Computed values

Ce4Sb3 in No. 220 was studied in r2SCAN+rVV10, where its Drude plasma frequency equals 0.79 eV, its root-mean-square Fermi velocity equals 1.42 ×10⁵ m/s, its ρ0 × λ equals 127 ×10⁻¹⁶ Ω m² and its current spin polarisation P equals 23 %.